First-principles data

| formula | system | theory | remark | result |
|---|---|---|---|---|
| W(100) without adsorbates | one impact of a neutral 15 eV He atom, incident along the normal, on a line that passes 1.65 Å from W at the top and 1.80 Å from W at the top, slab at 0 K, depths below the host's highest atom, negative above it | r2SCAN molecular dynamics | one trajectory, not a mean | potential energy gain after 76.7 fs 1.15 eV |
| La,Al-codoped polar orthorhombic (Pca2_1) Hf0.5Zr0.5O2 with La on 3.12% and Al on 3.12% of the cation sites and compensating vacancies on 1.56% of the O sites | stress-free, one quasi-random Hf15Zr15LaAlO63 cell, uniform polarization reversal through the tetragonal structure | r2SCAN+rVV10 | the tetragonal structure is distorted | volume per cation site at the transition state 33.85 Å³; calculated VBM–CBM gap (at the transition state) 4.2 eV |
| initially bare Cu(111), after adsorbing 1.5 N per nm² | removal of one surface atom as Cu(g), 0.66 nm² cell | rev-vdW-DF2//r2SCAN+rVV10 | not checked against measurements; an upper bound | removal energy at the easiest site found, with any ligands taken from the surface 4.27 eV |
| gas-phase dissociation Zr(allyl)Cl3⁺ → Zr(allyl)Cl2⁺ + Cl | - | ωB97M-V//ωB97X-D3(BJ) | not checked against measurements | reaction energy for dissociation at 0 K 2.83 eV |
| short-circuited Ru(0001)/Pca2_1-ZrO2(001)/Ru(0001) heterostructure | 8 cation planes thick, hcp Ru strained to fit the film, abrupt single-domain model, polarization counted from cubic fluorite | r2SCAN+rVV10 | this method missed its lab check; the electrode is strained by up to 5.5%; includes any change in the interface's bonding | change in electron Schottky barrier height on polarization reversal (P away from minus toward the electrode) -0.19 eV; thick-film-scaled ΔΦB for electrons (P away from electrode − P toward electrode) -0.18 eV; effective electrode screening length (λ_eff) -0.014 angstrom |
| uncovered (111) face of platinum | O atom (in CO; bonded to C) of the adsorbed product of the step Ru(dmbd)(CO)3 → Ru(dmbd)(CO)2* + CO* (dmbd = 2,3-dimethylbutadiene), coverage 0.94 per nm² | r2SCAN ΔSCF on r2SCAN+rVV10 geometries | its lab check passed, but had no case like this; the program warned about the relaxation's electronic state; the product may have lower forms | O 1s core-electron binding energy (CEBE) from EF on a scale anchored to one measured line 530.39 eV |
| a-Si3N4 with 4.3 NH2/nm² and 4.3 NH/nm² | reaction PH3 → PH2* + H* (with the H going to the surface's N, opening one of the surface's Si-N bonds), 1.16 nm² cell, gas at 10 Pa | transition-state theory on rev-vdW-DF2//r2SCAN+rVV10 | this method missed its lab check on sticking probabilities; an unconfirmed saddle; its edge-sharing tetrahedra may be unusually reactive; one patch of a glass that a learned potential made; the product can fall back, so it assumes a further step that takes 1 s; the saddle may be that of another motion; the slab has a lower form; with estimated vibrations | log10 of net reaction events per site per second at 150 °C, disregarding competing reactions -13.2; log10 of net reaction events per site per second at 250 °C, disregarding competing reactions -12.9; log10 of net reaction events per site per second at 350 °C, disregarding competing reactions -12.6; log10 of net reaction events per site per second at 450 °C, disregarding competing reactions -12.4 |
| gaseous W(OMe)⁺ | quintet, cation of: methoxotungsten | ωB97X-D3(BJ) | - | stockholder (Hirshfeld) charge on W 0.89 e; sum of Hirshfeld atomic charges over the OCH3 ligand 0.11 e; Hirshfeld Nα − Nβ for the W atom 3.92; Hirshfeld spin density on the methoxy group 0.08 |